Simulation summary

RPBE on rescaled rev-vdW-DF2 geometries predicts that indium incorporated substitutionally at one site in the highest atomic plane of the stepped molybdenum (321) surface (remark: the same calculation in rev-vdW-DF2 missed its lab check on pure metals) has a substitution energy (In taken from gaseous InH3 minus 3/2 H2, Mo returned to solid Mo) of -2.95 eV and a segregation energy (from the like site 4.0 Å deep, negative if this site is favored) of -2.37 eV.
ωB97M-V//ωB97X-D3(BJ) gives gaseous CH2=C=O (name: ketene) (remark: the ion is at best metastable) an adiabatic electron affinity of -0.34 eV.
ωB97M-V//r²SCAN+rVV10 gives AlMe2Cl adsorbed on fluorinated α-Al2O3(0001), with 5.1 terminal F and 5.1 bridging F per nm² (coverage 0.73 per nm², intact) (remark: not checked against measurements) an adsorption energy (against half a free [AlMe2Cl]2 molecule) of -1.07 eV.
PBEsol ΔSCF on r²SCAN+rVV10 geometries predicts that a C atom (bonded to 3 H and C; one of 3 alike) of intact adsorbed AlEt3 on non-crystalline HfO₂ carrying 6.7 OH per nm² of surface (coverage 0.84 per nm²) (remark: its lab check passed, but had no case like this; one small patch, and a learned potential made the glass) has a core-level C 1s binding energy (from the vacuum level of the adsorbate-free surface, calibrated to one measured line) of 288.72 eV.
DFT (r2SCAN) predicts that F on the O site in bixbyite scandium sesquioxide (charge -1, atom: O with 4 Sc at 2.02 to 2.10 Å, 4.3 Å from the defect) has a Bader charge of O (ground state) of -1.37 e and a change in the Bader charge of O (from the perfect crystal) of 0.01 e.
DFT (r2SCAN) gives a free-standing (100) slab, 2.98 nm thick, of elemental tantalum (Im3̄m, cubic) (18 atomic layers, 300 K, current along [001]) (remark: not checked against measurements) a ballistic conductance per width (Fermi level shifted by -0.2 eV) of 61.7 G₀/nm, a ballistic conductance per width (Fermi level shifted by -0.1 eV) of 56.8 G₀/nm, a ballistic conductance per width (Fermi level shifted by +0.1 eV) of 47.6 G₀/nm and a ballistic conductance per width (Fermi level shifted by +0.2 eV) of 43.8 G₀/nm.
r²SCAN-D4//ωB97X-D3(BJ) predicts that the gas-phase ion-pair dissociation e⁻ + TaHCl₄ → TaCl₄⁺ + H⁻ + e⁻ (remark: not checked against measurements) has a thermochemical threshold energy at 0 K of 8.83 eV.
transition-state theory on ωB97M(2)//PBE0-D3(BJ) gives the gas-phase reaction InH2F → InH + HF (remark: not checked against measurements) a log10 of the high-pressure rate constant in s⁻¹ (200 °C) of -6.9, a log10 of the high-pressure rate constant in s⁻¹ (300 °C) of -3.3 and a log10 of the high-pressure rate constant in s⁻¹ (400 °C) of -0.8.
r²SCAN-D4//ωB97X-D3(BJ) gives the dissociative attachment of a free electron to IrO₂Cl (gas phase, products IrOCl⁻ and O) (remark: not checked against measurements; a ground state's spin is unsure) a thermochemical threshold energy at 0 K of 2.63 eV.
harmonic transition-state theory on optB88-vdW//rev-vdW-DF2 gives SiH₂F₂_ad → SiH₂F_ad + F_ad on TiSi₂(021) (C49 phase, Si termination, axes b > c > a) (remark: the same calculation in rev-vdW-DF2 missed its lab check on barriers) a log10 of the forward rate constant in s⁻¹ (200 °C) of 4.9, a log10 of the forward rate constant in s⁻¹ (300 °C) of 6.1, a log10 of the forward rate constant in s⁻¹ (400 °C) of 6.9, a log10 of the backward rate constant in s⁻¹ (300 °C, per site at unit coverages) of 1.4 and a log10 of the reaction probability per collision from the gas (300 °C) of -8.2.
DFT (r2SCAN) predicts that N_O in amorphous In-Ga-Zn-O (In:Ga:Zn = 1:1:4) (at an O site originally bonded to Ga at 1.85 Å, Ga at 1.85 Å, Zn at 1.92 Å) (remark: a learned potential made the glass; not checked against measurements, and a related check on crystals missed; the RPA puts such levels lower in energy; one site in one model) has a transition level below conduction band (+1/-1) of 0.77 eV.
HSE06 on r²SCAN geometries gives an O atom (bonded to 4 Zn; 3.22 Å from the defect) at interstitial H (charge +1; as a hydroxyl; nearest metals Zn at 2.2 Å, Zn at 2.5 Å, Zn at 2.5 Å, In at 2.7 Å and Zn at 3.1 Å) in amorphous In-Ga-Zn oxide (In:Ga:Zn = 1:1:2) (remark: such values missed their lab check; a learned potential made the glass) a quadrupole coupling C_Q of ¹⁷O of -2.59 MHz.
r²SCAN on HSE06 geometries predicts that the complex formed by substitutional B and the vacancy in diamond-cubic germanium (Fd3̄m, cubic) (at the measured lattice, charge 0, spin 1/2, about Cs symmetry, nucleus: Ge with 4 Ge at 2.45 to 2.48 Å, 5.95 Å from the atom with the most spin, mean of 2 alike) (remark: sensitive to the k-mesh; rough, as it's sensitive to the k-mesh; the isotropic part lacks core polarization) has an isotropic ⁷³Ge hyperfine coupling a of -18.5 MHz and an axial ⁷³Ge hyperfine coupling b (A∥ = a + 2b) of -1.36 MHz.
rev-vdW-DF2 gives the (111) face of palladium with one iodine atom incorporated substitutionally in its first atomic layer (I relaxes off the site) (remark: this method missed its lab check on pure metals) a substitution energy (I taken from gaseous HI minus ½ H2, Pd returned to solid Pd) of -1.53 eV and a segregation energy (from the like site 4.5 Å deep, negative if this site is favored) of -1.74 eV.
r²SCAN-D4//ωB97X-D3(BJ) gives the appearance of F⁺ from gaseous GeHFCl₂ under electron impact (co-products: GeHCl₂ + 2 e⁻) (remark: not checked against measurements) a thermochemical threshold energy at 0 K of 22.71 eV.
DFT (r2SCAN) gives V_O defect in the interface region of a-SiO₂ on a-InGaZnO₄ (5.3 Å into the amorphous InGaZnO4 from interface 2, at a site bonded to 2 In + 2 Zn) (remark: one site in one model; shallow levels aren't counted; a lower structure may be missing) a stable charge across the gap of amorphous InGaZnO4 of 2 e.